Relaxed structures from a DFT study of interstitial H in amorphous In-Al oxide (In:Al = 2:1)

They can include metastable forms and reference structures, such as a clean host or a free molecule. Learned potentials proposed many of the starting structures, and made any amorphous part.

A periodic cell (Al20HIn40O90, charge +1), relaxed in r2SCAN:
151
Lattice="12.3794 0 0 0 12.3794 0 0 0 12.3794" pbc="T T T"
O 3.895 2.721 0.007
O 0.857 5.32 0.025
O 3.522 8.333 0.003
In 10.929 8.499 0.115
O 1.064 2.285 0.317
O 8.773 7.706 0.285
O 9.934 10.385 0.312
Al 6.353 0.034 0.378
In 5.603 4.023 0.436
O 4.028 5.425 0.408
In 8.018 9.659 0.416
O 4.612 12.36 0.439
In 2.341 4.022 0.543
In 11.12 5.279 0.531
O 6.091 7.614 0.799
In 1.962 9.016 1.347
O 11.267 3.369 1.522
O 7.629 0.068 1.551
In 9.576 1.041 1.613
In 7.806 6.372 1.699
O 11.618 0.603 1.77
In 3.972 1.52 1.804
O 5.887 2.428 1.766
O 2.206 0.148 2.08
O 3.837 9.993 2.143
O 9.602 5.42 2.181
O 11.109 7.532 2.204
O 0.221 9.902 2.198
O 7.234 9.916 2.341
O 8.647 2.826 2.351
In 0.606 2.026 2.479
O 2.604 3.032 2.482
O 6.592 4.818 2.694
In 5.548 8.732 2.821
Al 7.004 3.077 2.93
Al 10.151 3.637 2.945
Al 7.825 11.419 2.971
O 1.633 7.996 3.112
Al 3.262 11.405 3.105
O 4.632 0.124 3.238
O 4.36 6.917 3.231
In 11.63 11.435 3.18
Al 12.244 8.47 3.317
O 9.51 11.952 3.259
O 7.082 7.293 3.415
Al 10.478 6.409 3.551
O 11.063 4.789 3.946
Al 5.631 5.822 3.862
Al 2.725 6.933 3.943
O 1.863 5.422 4.036
O 10.374 2.268 4.185
O 11.252 9.633 4.342
O 0.58 3.192 4.378
O 0.196 0.55 4.454
O 6.845 2.371 4.547
O 11.962 7.038 4.522
O 7.205 12.006 4.505
In 2.828 3.608 4.562
O 4.801 4.39 4.625
Al 0.252 5.033 4.651
O 2.734 10.917 4.735
O 5.5 9.356 4.867
In 5.314 0.897 4.977
O 9.37 6.586 5.041
In 8.877 0.909 5.088
Al 7.819 7.467 5.064
O 8.364 9.18 5.133
O 3.253 1.642 5.34
Al 11.865 2.021 5.296
O 6.359 6.28 5.459
Al 9.974 9.805 5.509
O 2.994 7.4 5.611
In 1.754 0.07 5.835
In 3.773 9.307 5.957
In 6.894 10.491 5.983
O 9.748 11.449 6.019
In 6.169 3.867 6.145
O 0.121 5.285 6.443
O 10.568 1.424 6.543
O 8.182 3.861 6.617
In 11.468 7.224 6.583
O 5.429 11.916 6.593
O 2.697 4.259 6.671
O 0.593 2.136 6.795
O 0.164 11.412 6.904
O 10.489 9.044 7.031
O 7.849 0.992 7.075
O 5.338 2.193 7.087
In 2.145 6.209 7.142
Al 6.029 6.825 7.114
O 7.763 7.329 7.11
Al 10.913 12.113 7.147
In 9.03 5.574 7.198
O 0.846 7.859 7.339
In 3.198 2.415 7.455
O 4.97 8.088 7.571
Al 6.207 0.744 7.657
O 2.985 9.951 7.723
O 2.431 0.503 7.846
In 9.216 2.427 7.82
O 5.859 5.259 7.903
O 7.535 10.202 7.922
In 0.105 3.76 8.018
In 0.874 9.745 7.999
O 10.35 4.193 8.334
In 8.906 8.645 8.377
O 10.219 6.791 8.456
O 10.905 12.316 8.874
H 7.13 5.438 8.992
O 3.004 6.226 9.088
In 3.488 11.534 9.076
O 5.582 0.193 9.228
In 0.609 0.563 9.176
O 0.163 5.428 9.344
In 3.822 8.213 9.316
O 3.629 3.087 9.359
O 7.947 5.641 9.532
In 4.58 4.915 9.551
O 1.314 10.971 9.613
O 8.336 2.281 9.652
O 0.134 2.505 9.686
Al 10.809 5.513 9.751
In 6.738 10.659 9.799
O 1.788 8.457 9.919
O 4.63 10.025 10.111
O 7.905 8.822 10.235
O 8.495 11.727 10.388
O 2.982 0.509 10.625
In 4.707 1.772 10.646
O 5.219 6.852 10.644
O 11.58 9.625 10.596
O 5.933 3.72 10.709
Al 8.288 1.003 10.829
In 8.141 3.942 10.829
In 0.982 6.695 10.785
In 10.549 11.401 10.835
Al 0.977 9.699 10.941
O 10.289 4.222 11.106
In 7.317 7.054 11.122
O 11.053 6.656 11.244
O 12.216 0.274 11.276
O 6.724 1.252 11.576
In 11.584 2.346 11.585
O 9.65 1.385 11.915
O 6.422 10.729 12.015
O 0.651 8.306 12.239
In 4.239 10.344 12.243
O 2.051 10.567 12.155
In 1.684 0.255 12.307
O 7.406 5.2 12.338
Al 4.626 7.018 12.37

A periodic cell (Al20HIn40O90, charge +1), relaxed in HSE06:
151
Lattice="12.3794 0 0 0 12.3794 0 0 0 12.3794" pbc="T T T"
O 0.842 5.298 0.024
Al 4.614 7.01 0.006
O 3.537 8.344 0.051
In 10.919 8.469 0.12
O 1.032 2.281 0.293
O 8.749 7.705 0.289
O 9.935 10.342 0.281
Al 6.375 0.008 0.353
In 5.584 4.03 0.41
O 4.013 5.416 0.417
O 4.642 12.338 0.45
In 2.33 4.007 0.531
In 11.107 5.216 0.506
In 8.024 9.652 0.453
O 6.093 7.59 0.793
In 1.96 9.026 1.363
O 7.64 0.083 1.537
In 9.577 1.076 1.626
O 11.266 3.371 1.576
In 7.808 6.356 1.707
O 11.607 0.621 1.804
In 3.981 1.519 1.785
O 5.871 2.479 1.761
O 2.225 0.154 2.049
O 9.63 5.436 2.165
O 11.079 7.59 2.236
O 3.84 9.999 2.161
O 0.263 9.94 2.254
O 7.213 9.949 2.344
O 8.645 2.839 2.39
In 0.582 2.063 2.459
O 2.588 3.024 2.466
O 6.609 4.84 2.734
In 5.54 8.745 2.831
Al 6.99 3.099 2.938
Al 10.149 3.649 2.985
Al 7.823 11.447 2.967
O 1.611 7.976 3.097
Al 3.264 11.419 3.099
O 4.619 0.153 3.241
O 4.35 6.931 3.234
In 11.632 11.454 3.203
Al 12.236 8.496 3.33
O 9.508 11.972 3.254
O 7.081 7.325 3.392
Al 10.481 6.433 3.552
Al 5.613 5.833 3.866
Al 2.71 6.936 3.937
O 11.042 4.812 3.987
O 1.853 5.423 4.052
O 10.359 2.279 4.23
O 0.565 3.198 4.364
O 11.246 9.659 4.352
O 0.19 0.551 4.48
O 6.791 2.39 4.543
O 11.945 7.064 4.547
O 7.221 12.022 4.508
In 2.818 3.608 4.554
O 4.781 4.415 4.636
Al 0.244 5.033 4.669
O 2.746 10.938 4.736
O 5.498 9.37 4.873
In 5.304 0.91 4.973
O 9.336 6.582 5.016
Al 7.798 7.484 5.043
In 8.903 0.882 5.105
O 8.355 9.189 5.138
O 3.246 1.652 5.345
Al 11.866 2.024 5.307
O 6.344 6.317 5.442
Al 9.968 9.8 5.515
O 2.969 7.426 5.598
In 1.76 0.076 5.831
In 3.778 9.308 5.953
In 6.89 10.503 5.976
O 9.764 11.446 6.027
In 6.157 3.866 6.135
O 0.136 5.303 6.457
O 10.568 1.417 6.575
O 8.166 3.878 6.608
In 11.514 7.25 6.612
O 5.438 11.932 6.571
O 2.699 4.248 6.656
O 0.587 2.167 6.788
O 0.187 11.403 6.902
O 10.47 9.027 7.029
O 7.844 1.007 7.067
O 5.334 2.199 7.085
In 9.074 5.582 7.081
In 2.174 6.202 7.116
Al 6.034 6.823 7.108
O 7.767 7.309 7.096
Al 10.935 12.104 7.149
In 3.195 2.414 7.447
O 0.876 7.863 7.387
Al 6.202 0.749 7.644
O 4.97 8.077 7.571
O 3.009 9.967 7.715
In 9.189 2.448 7.804
O 2.424 0.506 7.854
O 5.883 5.255 7.888
O 7.523 10.196 7.911
In 0.087 3.759 8.022
In 0.917 9.757 7.989
O 10.342 4.191 8.3
O 10.215 6.767 8.411
In 8.876 8.619 8.351
O 10.946 12.256 8.875
H 7.194 5.474 8.998
O 3.054 6.212 9.022
In 3.503 11.532 9.079
O 5.579 0.185 9.21
In 0.618 0.526 9.178
O 3.653 3.076 9.343
In 3.841 8.19 9.324
O 0.141 5.409 9.364
In 4.599 4.902 9.514
O 7.963 5.665 9.591
O 1.34 10.941 9.618
O 8.371 2.286 9.662
O 0.129 2.466 9.659
Al 10.778 5.499 9.726
In 6.759 10.649 9.797
O 1.825 8.408 9.972
O 4.636 10.018 10.113
O 7.889 8.793 10.197
O 8.519 11.729 10.385
O 3.002 0.485 10.642
In 4.706 1.767 10.636
O 11.605 9.594 10.597
O 5.929 3.716 10.702
O 5.199 6.841 10.659
Al 8.308 1.001 10.831
In 8.128 3.944 10.827
In 0.92 6.693 10.81
In 10.561 11.349 10.817
Al 0.994 9.671 10.951
O 10.285 4.199 11.091
In 7.29 7.063 11.146
O 12.216 0.24 11.273
O 11.034 6.633 11.252
In 11.58 2.304 11.531
O 6.728 1.232 11.554
O 9.653 1.404 11.932
O 6.446 10.705 12.004
In 4.24 10.342 12.239
O 2.054 10.557 12.161
In 1.679 0.243 12.306
O 0.638 8.3 12.269
O 3.883 2.712 12.373
O 7.397 5.178 12.353

A periodic cell (Al20HIn40O90, charge +1), relaxed in r2SCAN:
151
Lattice="12.3794 0 0 0 12.3794 0 0 0 12.3794" pbc="T T T"
O 7.392 5.185 0.009
O 0.86 5.343 0.069
In 10.936 8.503 0.171
O 4.62 0.041 0.331
O 1.064 2.299 0.301
O 8.777 7.719 0.332
O 9.928 10.383 0.329
Al 6.374 0.026 0.384
In 5.604 4.046 0.441
O 4.047 5.45 0.374
In 8.006 9.652 0.421
In 2.346 4.05 0.535
In 11.145 5.249 0.604
O 6.097 7.653 0.848
In 1.986 9.005 1.313
O 7.637 0.084 1.56
In 9.604 1.055 1.616
O 11.302 3.359 1.645
In 7.831 6.376 1.727
O 11.648 0.598 1.778
In 3.97 1.527 1.772
O 5.876 2.45 1.766
O 2.239 0.141 2.035
O 3.872 9.997 2.067
O 9.629 5.42 2.212
O 11.162 7.531 2.203
O 0.258 9.906 2.196
O 7.245 9.932 2.347
O 8.661 2.818 2.396
O 2.62 3.04 2.442
In 0.585 2.078 2.469
O 6.631 4.828 2.707
In 5.571 8.73 2.815
Al 7.003 3.084 2.939
Al 10.153 3.641 3.024
Al 3.288 11.391 3.041
Al 7.844 11.429 2.972
O 1.681 8.009 3.088
O 4.661 0.109 3.177
O 4.378 6.921 3.237
In 11.649 11.433 3.182
Al 12.291 8.466 3.325
O 9.528 11.962 3.251
O 7.096 7.3 3.436
Al 10.518 6.431 3.559
Al 5.675 5.852 3.861
Al 2.738 6.925 3.933
O 11.048 4.798 4.027
O 1.872 5.414 3.987
O 10.389 2.261 4.245
O 11.272 9.633 4.329
O 0.608 3.193 4.377
O 0.21 0.546 4.495
In 2.882 3.639 4.49
O 12.047 7.015 4.515
O 7.211 12.021 4.497
O 6.826 2.367 4.551
O 4.847 4.391 4.567
Al 0.27 5.045 4.662
O 2.755 10.859 4.65
In 5.304 0.891 4.935
O 5.489 9.366 4.861
O 9.466 6.771 4.981
In 8.899 0.903 5.083
Al 7.866 7.484 5.082
O 8.356 9.225 5.153
O 3.231 1.622 5.268
Al 11.907 2.036 5.329
O 6.37 6.303 5.468
Al 9.991 9.815 5.498
O 2.972 7.38 5.608
In 1.77 12.299 5.785
In 3.767 9.266 5.948
In 6.88 10.509 5.971
O 9.77 11.477 5.99
In 6.152 3.872 6.131
O 0.162 5.246 6.465
In 11.326 7.131 6.548
O 10.632 1.442 6.608
O 8.165 3.902 6.626
O 2.888 4.337 6.599
O 5.403 11.938 6.568
O 0.642 2.273 6.839
O 0.159 11.399 6.905
O 10.538 9.105 7.029
O 7.834 0.984 7.054
O 5.309 2.224 7.132
In 2.112 6.202 7.147
Al 6.011 6.864 7.106
O 7.734 7.399 7.134
Al 10.916 12.105 7.154
In 2.843 2.422 7.283
O 0.744 7.788 7.327
Al 6.184 0.751 7.638
O 4.904 8.076 7.591
O 2.91 9.981 7.644
In 8.63 5.535 7.714
O 2.393 0.471 7.788
In 9.174 2.425 7.797
O 5.984 5.29 7.902
O 7.526 10.238 7.911
In 0.801 9.676 7.971
In 12.301 3.819 8.098
O 10.241 4.156 8.446
O 10.188 6.829 8.378
In 8.95 8.714 8.354
H 4.713 2.799 8.475
O 10.903 12.277 8.885
In 3.459 11.52 9.026
O 3.955 3.001 9.107
O 3.051 6.148 9.104
O 5.577 0.192 9.221
In 0.599 0.516 9.178
O 12.35 5.446 9.431
In 3.798 8.18 9.365
In 4.752 5.011 9.57
O 1.309 10.927 9.577
O 8.335 2.272 9.663
O 0.233 2.489 9.676
In 6.736 10.642 9.791
Al 10.568 5.575 9.862
O 8.554 5.666 9.882
O 1.759 8.409 9.89
O 4.612 10.031 10.072
O 7.932 8.837 10.224
O 8.491 11.704 10.388
O 2.933 0.546 10.556
O 5.335 6.873 10.65
O 11.575 9.609 10.598
In 4.746 1.661 10.729
O 5.959 3.708 10.713
Al 8.31 0.981 10.82
In 0.871 6.69 10.801
In 8.191 3.889 10.926
Al 0.977 9.682 10.916
In 10.542 11.379 10.854
In 7.469 7.019 11.104
O 12.217 0.261 11.268
O 10.36 4.125 11.265
O 10.995 6.662 11.351
In 11.605 2.345 11.544
O 6.759 1.25 11.591
O 9.67 1.342 11.913
O 6.413 10.729 12.016
O 2.065 10.567 12.117
O 0.657 8.316 12.229
In 4.246 10.346 12.209
In 1.673 0.255 12.296
O 3.89 2.749 12.336
O 3.541 8.327 12.295
Al 4.685 7.041 12.362

A periodic cell (Al20HIn40O90, charge +1), relaxed in HSE06:
151
Lattice="12.3794 0 0 0 12.3794 0 0 0 12.3794" pbc="T T T"
O 7.39 5.167 0.006
Al 4.687 7.026 0.012
O 0.858 5.321 0.062
In 10.942 8.481 0.175
O 4.654 0.021 0.344
O 1.043 2.298 0.284
O 8.751 7.712 0.324
O 9.928 10.338 0.303
Al 6.4 0 0.358
In 5.598 4.045 0.407
O 4.044 5.437 0.395
In 2.346 4.035 0.525
In 8.01 9.642 0.45
In 11.144 5.209 0.598
O 6.097 7.636 0.864
In 1.992 9.014 1.32
O 7.657 0.089 1.538
In 9.616 1.08 1.633
In 3.99 1.531 1.749
O 11.297 3.365 1.68
In 7.832 6.36 1.73
O 11.651 0.617 1.827
O 5.874 2.493 1.753
O 2.264 0.153 1.992
O 3.882 10.003 2.06
O 9.649 5.435 2.204
O 11.149 7.568 2.216
O 0.296 9.934 2.237
O 7.232 9.959 2.348
O 8.664 2.822 2.438
O 2.621 3.034 2.429
In 0.582 2.109 2.453
O 6.644 4.847 2.739
In 5.571 8.738 2.821
Al 6.994 3.105 2.945
Al 3.295 11.409 3.017
Al 7.85 11.452 2.964
Al 10.158 3.647 3.059
O 1.67 7.989 3.066
O 4.648 0.143 3.183
O 4.37 6.94 3.243
In 11.67 11.448 3.213
O 9.536 11.971 3.244
Al 12.291 8.481 3.327
O 7.096 7.317 3.419
Al 10.519 6.45 3.564
Al 5.667 5.873 3.865
Al 2.726 6.924 3.93
O 1.865 5.411 3.999
O 11.036 4.815 4.053
O 10.388 2.262 4.282
O 11.268 9.647 4.329
O 0.601 3.191 4.363
O 0.224 0.527 4.548
O 6.766 2.397 4.547
In 2.881 3.644 4.486
O 12.04 7.031 4.526
O 7.232 12.044 4.49
O 4.829 4.431 4.585
O 2.758 10.872 4.615
Al 0.265 5.046 4.679
In 5.29 0.917 4.934
O 5.487 9.374 4.867
O 9.452 6.791 4.97
In 8.935 0.872 5.095
Al 7.854 7.496 5.068
O 8.341 9.235 5.155
O 3.228 1.642 5.294
Al 11.92 2.03 5.342
O 6.353 6.356 5.461
Al 9.983 9.802 5.491
O 2.946 7.397 5.601
In 1.793 12.249 5.815
In 3.763 9.263 5.929
In 6.876 10.529 5.953
O 9.782 11.463 5.994
In 6.14 3.879 6.125
O 0.164 5.266 6.479
O 5.421 11.966 6.54
O 10.634 1.428 6.634
O 8.142 3.92 6.648
O 2.871 4.342 6.595
In 11.341 7.141 6.561
O 0.621 2.331 6.839
O 0.161 11.381 6.918
O 7.849 0.992 7.043
O 10.509 9.082 7.018
O 5.338 2.24 7.148
In 2.126 6.212 7.148
Al 5.984 6.886 7.102
O 7.712 7.395 7.143
Al 10.924 12.089 7.159
In 2.789 2.44 7.279
O 0.751 7.789 7.361
O 2.874 10.141 7.506
Al 6.198 0.757 7.624
O 4.848 8.067 7.616
In 8.621 5.548 7.716
O 2.356 0.505 7.814
In 9.162 2.439 7.784
O 5.961 5.305 7.878
O 7.505 10.245 7.895
In 0.846 9.68 7.962
In 12.275 3.832 8.109
In 8.919 8.711 8.322
H 4.698 2.748 8.426
O 10.227 4.158 8.446
O 10.178 6.822 8.369
O 10.92 12.226 8.89
In 3.461 11.522 9.012
O 3.959 2.969 9.083
O 3.072 6.116 9.094
O 5.581 0.178 9.199
In 0.585 0.483 9.181
O 12.336 5.441 9.449
In 4.753 4.967 9.531
In 3.849 8.109 9.463
O 1.336 10.903 9.578
O 8.377 2.267 9.674
O 0.205 2.457 9.653
In 6.747 10.64 9.783
Al 10.556 5.574 9.862
O 8.548 5.665 9.886
O 1.802 8.379 9.913
O 4.606 10.024 10.056
O 7.906 8.808 10.176
O 8.511 11.698 10.393
O 2.97 0.511 10.577
O 11.606 9.589 10.609
In 4.755 1.649 10.711
O 5.959 3.701 10.696
O 5.331 6.84 10.672
Al 8.336 0.974 10.827
In 0.845 6.688 10.819
In 10.555 11.336 10.848
In 8.193 3.89 10.913
Al 1.002 9.661 10.92
In 7.465 7.017 11.107
O 12.218 0.237 11.268
O 10.358 4.11 11.267
O 10.99 6.645 11.371
In 11.601 2.321 11.508
O 6.765 1.229 11.565
O 9.68 1.347 11.935
O 6.431 10.702 12.001
O 2.073 10.558 12.121
O 0.666 8.306 12.244
In 4.248 10.351 12.198
In 1.675 0.249 12.285
O 3.888 2.739 12.315
O 3.564 8.328 12.299

A periodic cell (Al20HIn40O90, charge -1), relaxed in r2SCAN:
151
Lattice="12.3794 0 0 0 12.3794 0 0 0 12.3794" pbc="T T T"
O 7.466 5.145 0.018
O 10.037 10.141 0.082
O 1.002 2.325 0.228
O 4.058 5.424 0.336
O 8.68 7.669 0.318
In 10.818 8.162 0.313
Al 6.378 0.005 0.375
In 2.398 4.008 0.442
In 11.347 5.009 0.357
In 8.045 9.662 0.356
In 5.635 4.032 0.469
O 4.653 12.305 0.513
O 6.045 7.627 0.903
H 10.235 6.003 1.143
In 1.906 9.007 1.298
O 7.731 0.045 1.461
In 9.658 1.188 1.59
O 11.103 3.216 1.568
O 11.666 0.569 1.738
In 3.962 1.503 1.791
O 5.891 2.371 1.769
In 7.784 6.35 1.759
O 2.202 0.159 2.023
O 3.794 9.976 2.142
O 0.294 9.94 2.314
O 7.315 9.934 2.32
In 0.532 2.117 2.414
O 8.593 2.839 2.36
O 2.575 3.045 2.419
O 10.852 7.768 2.452
O 6.4 4.812 2.615
In 5.577 8.754 2.811
Al 6.959 3.11 2.932
Al 7.885 11.463 2.926
Al 10.042 3.784 3.003
O 9.107 5.383 2.987
O 1.568 7.905 3.006
Al 3.213 11.4 3.077
In 11.648 11.473 3.207
O 4.581 0.118 3.256
O 4.356 6.961 3.279
O 9.542 12.071 3.255
Al 12.224 8.52 3.405
O 11.335 4.941 3.53
O 7.069 7.31 3.486
Al 10.426 6.456 3.672
Al 5.619 5.857 3.883
Al 2.711 6.969 3.922
O 1.934 5.423 4.031
O 10.322 2.474 4.274
O 0.587 3.207 4.355
O 11.313 9.732 4.447
O 0.135 0.583 4.481
O 6.82 2.394 4.549
In 2.828 3.602 4.54
O 7.21 12.023 4.452
Al 0.303 5.09 4.582
O 12.017 7.08 4.576
O 4.785 4.421 4.657
O 2.654 10.956 4.718
O 5.44 9.44 4.834
In 5.299 0.906 4.963
In 8.845 0.986 5.054
Al 7.882 7.429 5.124
O 8.384 9.168 5.179
O 3.253 1.668 5.329
Al 11.845 2.08 5.29
O 9.51 6.691 5.274
O 6.402 6.256 5.488
O 2.889 7.478 5.589
Al 9.985 9.834 5.554
In 1.721 0.127 5.835
In 3.713 9.364 5.945
In 6.895 10.496 5.943
O 9.698 11.488 5.996
In 6.14 3.887 6.169
O 0.104 5.24 6.371
O 10.547 1.452 6.518
O 8.141 3.867 6.65
In 11.377 7.169 6.588
O 5.428 11.912 6.563
O 2.684 4.273 6.663
O 0.59 2.127 6.765
O 7.836 0.993 7.042
O 0.137 11.532 7.05
O 5.329 2.182 7.087
In 2.096 6.223 7.116
Al 6 6.844 7.122
O 10.561 9.163 7.089
Al 10.831 12.159 7.139
O 7.71 7.381 7.19
O 0.756 7.808 7.429
In 3.206 2.463 7.478
In 8.763 5.551 7.54
O 4.943 8.129 7.509
Al 6.205 0.731 7.635
O 2.88 9.915 7.725
O 2.492 0.533 7.814
In 9.196 2.42 7.813
O 5.843 5.273 7.872
O 7.542 10.226 7.899
In 0.066 3.766 7.978
In 0.631 9.706 8.115
O 10.331 4.151 8.304
O 10.222 6.833 8.349
In 8.961 8.694 8.377
O 10.764 0.05 8.861
In 0.574 0.488 9.008
O 3.05 6.247 9.038
In 3.483 11.526 9.052
O 5.609 0.17 9.202
In 3.766 8.254 9.229
O 0.062 5.396 9.288
O 3.698 3.134 9.372
O 8.319 2.236 9.646
O 0.255 2.428 9.584
In 4.669 4.967 9.57
O 1.436 11.028 9.609
Al 10.636 5.529 9.714
O 8.563 5.619 9.779
In 6.719 10.614 9.778
O 1.808 8.465 9.971
O 11.719 9.668 10
O 4.625 10.007 10.088
O 7.923 8.799 10.221
O 8.487 11.653 10.405
In 4.776 1.788 10.618
In 0.852 6.748 10.649
O 3.113 0.481 10.677
O 6 3.727 10.731
O 5.339 6.844 10.657
In 10.556 11.257 10.696
Al 8.295 0.942 10.807
In 8.21 3.882 10.875
Al 0.956 9.746 10.893
In 7.463 6.938 11.042
O 10.434 4.046 11.054
O 11.077 6.678 11.092
O 12.214 0.164 11.2
In 11.575 2.207 11.378
O 6.726 1.205 11.549
O 9.648 1.355 11.875
O 6.416 10.697 11.997
O 2.033 10.569 12.143
O 0.466 8.447 12.19
In 4.219 10.338 12.234
In 1.683 0.271 12.253
O 0.979 5.357 12.281
O 3.939 2.7 12.373
Al 4.664 7.037 12.353
O 3.505 8.318 12.359

A periodic cell (Al20HIn40O90, charge -1), relaxed in HSE06:
151
Lattice="12.3794 0 0 0 12.3794 0 0 0 12.3794" pbc="T T T"
O 7.404 5.143 0.024
O 9.996 10.167 0.054
O 1 2.284 0.242
O 8.69 7.672 0.302
In 10.839 8.263 0.331
In 2.403 3.985 0.428
In 5.614 4.015 0.405
O 4.073 5.413 0.401
In 8.027 9.643 0.367
Al 6.379 12.355 0.351
In 11.39 5.091 0.54
O 4.662 12.277 0.513
O 6.046 7.632 0.86
In 1.905 9.024 1.296
O 7.688 0.075 1.482
O 11.149 3.207 1.649
In 9.653 1.163 1.651
In 7.782 6.355 1.741
O 11.658 0.554 1.786
In 3.964 1.497 1.762
O 5.843 2.466 1.782
H 12.199 5.868 1.871
O 2.214 0.152 1.997
O 3.79 9.98 2.132
O 9.524 5.432 2.319
O 0.285 9.944 2.302
O 7.248 9.951 2.286
In 0.543 2.097 2.402
O 8.579 2.84 2.421
O 2.579 3.032 2.405
O 10.837 7.829 2.405
O 6.553 4.848 2.74
In 5.543 8.747 2.792
Al 7.849 11.452 2.92
Al 6.939 3.115 2.959
Al 10.063 3.704 3.019
O 1.575 7.93 3.002
Al 3.221 11.408 3.063
O 4.57 0.144 3.248
In 11.646 11.459 3.236
O 9.527 11.966 3.219
O 4.332 6.944 3.253
O 7.073 7.343 3.428
Al 12.221 8.513 3.38
Al 10.449 6.439 3.562
Al 5.601 5.862 3.879
Al 2.678 6.942 3.904
O 1.854 5.415 4.035
O 10.967 4.794 4.085
O 10.313 2.258 4.21
O 0.547 3.197 4.309
O 11.315 9.702 4.447
O 0.149 0.546 4.533
In 2.8 3.619 4.522
O 12.007 7.013 4.494
O 7.209 12.028 4.455
O 6.757 2.4 4.562
O 4.77 4.431 4.635
Al 0.215 5.065 4.621
O 2.667 10.964 4.706
O 5.402 9.447 4.811
In 5.26 0.933 4.956
O 9.453 6.783 5.046
In 8.864 0.905 5.07
Al 7.852 7.483 5.067
O 8.325 9.23 5.159
O 3.221 1.681 5.325
Al 11.838 2.061 5.286
O 6.361 6.328 5.446
Al 9.957 9.823 5.52
O 2.885 7.465 5.563
In 1.736 0.106 5.843
In 3.678 9.349 5.913
In 6.83 10.505 5.934
O 9.748 11.488 5.985
In 6.122 3.888 6.144
O 0.122 5.269 6.426
In 11.306 7.141 6.54
O 5.4 11.944 6.537
O 10.533 1.47 6.557
O 2.733 4.301 6.616
O 8.117 3.899 6.669
O 0.554 2.217 6.773
O 7.814 1 7.041
O 10.487 9.108 7.042
O 5.303 2.207 7.084
In 2.056 6.23 7.074
Al 5.992 6.878 7.08
O 7.716 7.373 7.14
O 0.155 11.518 7.051
Al 10.866 12.168 7.132
O 0.7 7.839 7.331
In 3.161 2.491 7.453
O 4.955 8.166 7.484
Al 6.174 0.749 7.614
In 8.638 5.53 7.702
O 2.879 9.922 7.703
O 2.456 0.56 7.822
In 9.148 2.424 7.815
O 5.913 5.309 7.859
O 7.502 10.241 7.881
In 12.338 3.793 8.028
In 0.63 9.695 8.106
In 8.903 8.693 8.334
O 10.25 4.138 8.416
O 10.162 6.821 8.354
O 10.792 0.009 8.854
O 3.094 6.267 8.93
In 0.557 0.499 9.041
In 3.462 11.536 9.042
O 5.586 0.179 9.179
In 3.752 8.271 9.179
O 3.702 3.15 9.338
O 12.342 5.46 9.309
In 4.678 4.972 9.511
O 0.182 2.433 9.603
O 1.429 11.023 9.595
O 8.366 2.255 9.695
Al 10.586 5.548 9.816
In 6.722 10.634 9.766
O 8.556 5.636 9.876
O 1.793 8.432 9.94
O 11.724 9.661 10.006
O 4.61 10.014 10.068
O 7.877 8.782 10.174
O 8.498 11.678 10.397
In 4.764 1.795 10.579
O 3.11 0.479 10.669
O 6.001 3.721 10.69
In 0.836 6.737 10.678
O 5.308 6.808 10.659
In 10.562 11.255 10.678
Al 8.307 0.954 10.844
In 8.231 3.878 10.943
Al 0.97 9.731 10.871
In 7.41 6.966 11.078
O 12.194 0.178 11.207
O 10.419 4.103 11.244
O 11.029 6.629 11.298
In 11.567 2.248 11.434
O 6.713 1.194 11.543
O 9.634 1.387 11.94
O 1.041 5.203 12.027
O 6.426 10.683 11.967
O 2.038 10.564 12.122
In 1.673 0.258 12.238
O 0.483 8.453 12.173
In 4.216 10.329 12.21
O 3.934 2.679 12.341
Al 4.646 7.019 12.356
O 3.505 8.318 12.371
